Simulation summary

Q: What does AM05+SOC give for cubic Ga$_{2}$Ir [Fm-3m, #225]?
A: The mean density of states in a window of roughly ±0.2 eV centred on E$_{F}$ is 0.423 states/eV per atom and the mean Fermi velocity ⟨v$_{F}$⟩ is 8.421 10⁵ m/s.

Q: What does PBEsol give for GeSi5C2 [Amm2] (at 4.5 GPa)?
A: The mean density of states in a window of roughly ±0.2 eV centred on E$_{F}$ is 0.163 states/eV per atom.

Task: estimate the HSE06 result for trigonal Ga$_{2}$Ag$_{3}$ [P-3m1, #164].
Answer: mean density of states in a window of roughly ±0.2 eV centred on E$_{F}$ 0.200 states/eV per atom

Q: What does HSE06 give for orthorhombic Hf$_{4}$CN [Cmmm, #65]?
A: The mean density of states in a window of roughly ±0.2 eV centred on E$_{F}$ is 0.329 states/eV per atom.

Q: What does PBEsol give for orthorhombic VW$_{3}$CN [Imm2, #44] (+1.5% equibiaxial strain in (010))?
A: The mean density of states in a window of roughly ±0.2 eV centred on E$_{F}$ is 0.425 states/eV per atom, the E(ε) − E(0) is 12.08 meV per atom and the mean biaxial stress (tension positive) is 10.75 GPa.

Q: What does r2SCAN+rVV10 give for tetragonal Rh$_{4}$Cr [I4/m, #87] ([100] axis strained uniaxially by -1%)?
A: The mean density of states in a window of roughly ±0.2 eV centred on E$_{F}$ is 0.941 states/eV per atom, the spin polarization near the Fermi level is 25.14 % and the max. atomic spin moment m$_{s}$ is 2.813 μB.

Task: estimate the PBEsol result for ScSnTe [P4/nmm] (+0.5% biaxial strain in the (001) plane).
Answer: mean density of states in a window of roughly ±0.2 eV centred on E$_{F}$ 0.515 states/eV per atom, E(ε) − E(0) 0.628 meV per atom and mean biaxial stress (tension positive) 0.752 GPa

Task: estimate the PBEsol result for orthorhombic TaRhO$_{4}$ [Cmmm, #65].
Answer: mean density of states in a window of roughly ±0.2 eV centred on E$_{F}$ 0.214 states/eV per atom and (ρλ)_avg over directions 36.70 10⁻¹⁶ Ω m²

Q: What does BEEF-vdW give for tetragonal Ru$_{2}$HfB$_{2}$ [I4/mmm, #139]?
A: The mean density of states in a window of roughly ±0.2 eV centred on E$_{F}$ is 0.634 states/eV per atom.

Q: What does rMS-RPBEl give for cubic TaZrBa$_{2}$O$_{6}$ [Fm-3m, #225]?
A: The mean density of states in a window of roughly ±0.2 eV centred on E$_{F}$ is 0.201 states/eV per atom.

Task: estimate the r2SCAN result for hexagonal InAg$_{6}$Sb [P-6m2, #187].
Answer: mean density of states in a window of roughly ±0.2 eV centred on E$_{F}$ 0.244 states/eV per atom

Q: What does r2SCAN+SOC give for rhombohedral Ta$_{4}$V [R-3m, #166]?
A: The mean density of states in a window of roughly ±0.2 eV centred on E$_{F}$ is 1.419 states/eV per atom.

Task: estimate the WC result for rhombohedral W$_{2}$N [R-3m, #166] (pressure: 8 GPa).
Answer: mean density of states in a window of roughly ±0.2 eV centred on E$_{F}$ 0.535 states/eV per atom and mean Fermi velocity ⟨v$_{F}$⟩ 4.135 10⁵ m/s

Q: What does rev-vdW-DF2 give for tetragonal CoFeS$_{2}$ [P-4m2, #115]?
A: The mean density of states in a window of roughly ±0.2 eV centred on E$_{F}$ is 0.425 states/eV per atom and the mean Fermi velocity ⟨v$_{F}$⟩ is 3.766 10⁵ m/s.

Q: What does PBEsol give for cubic YLaMg$_{4}$ [F-43m, #216]?
A: The mean density of states in a window of roughly ±0.2 eV centred on E$_{F}$ is 1.082 states/eV per atom.

Q: What does r2SCAN+SOC give for tetragonal IrRuSrAs$_{2}$ [I-4m2, #119] (at the lattice parameters of BaRuIrAs$_{2}$)?
A: The mean density of states in a window of roughly ±0.2 eV centred on E$_{F}$ is 0.376 states/eV per atom.

Q: What does PBEsol+SOC give for TiIrCo4 [F-43m]?
A: The mean density of states in a window of roughly ±0.2 eV centred on E$_{F}$ is 1.265 states/eV per atom, the max. atomic spin moment m$_{s}$ is 1.482 μB and the maximum absolute m$_{orb}$ over all atomic sites is 0.090 μB.

Task: estimate the rVV10 result for Hf2VSSe5 [P3m1].
Answer: mean density of states in a window of roughly ±0.2 eV centred on E$_{F}$ 0.286 states/eV per atom, spin polarization near the Fermi level 74.17 %, VRH shear modulus G 21.65 GPa, E$_{Hill}$ 54.53 GPa, C$_{11}$ 104.4 GPa and C$_{12}$ 31.25 GPa

Task: estimate the LDA result for PdSi2 [I4/mcm] (on the lattice of CoSi2).
Answer: mean density of states in a window of roughly ±0.2 eV centred on E$_{F}$ 0.227 states/eV per atom

Q: What does SOGGA give for ScHfCu4 [P4/mmm]?
A: The mean density of states in a window of roughly ±0.2 eV centred on E$_{F}$ is 0.429 states/eV per atom.

Task: estimate the MS2 result for orthorhombic Pt$_{2}$TaZn [Pmm2, #25].
Answer: mean density of states in a window of roughly ±0.2 eV centred on E$_{F}$ 0.556 states/eV per atom and mean Fermi velocity ⟨v$_{F}$⟩ 4.691 10⁵ m/s

Q: What does r2SCAN give for monoclinic Ru$_{2}$SrS$_{4}$O$_{2}$ [C2, #5] (+2% equibiaxial strain in (001))?
A: The mean density of states in a window of roughly ±0.2 eV centred on E$_{F}$ is 0.448 states/eV per atom, the E(ε) − E(0) is 7.799 meV per atom and the mean biaxial stress (tension positive) is 3.319 GPa.

Q: What does HSE06 give for orthorhombic Sn$_{8}$AgIn [C222, #21] (at the lattice parameters of AgAuSn$_{8}$)?
A: The mean density of states in a window of roughly ±0.2 eV centred on E$_{F}$ is 0.437 states/eV per atom.

Task: estimate the LDA result for ScS [P-6m2].
Answer: mean density of states in a window of roughly ±0.2 eV centred on E$_{F}$ 1.320 states/eV per atom and mean Fermi velocity ⟨v$_{F}$⟩ 2.240 10⁵ m/s